First-principles data

r2SCAN on HSE06 geometries predicts that a H interstitial (Hᵢ) in BN in F4̄3m (charge 0, spin 1/2, about C3v symmetry, nucleus: B with 4 N at 1.52 to 1.57 Å, 3.04 Å from the atom with the most spin, mean of 3 alike) (remark: in a test radical the isotropic part was over 25% off the all-electron value) has an a_iso(¹¹B) of -4.31 MHz and a ¹¹B anisotropic hyperfine constant b (A∥ = a + 2b) of 1.03 MHz.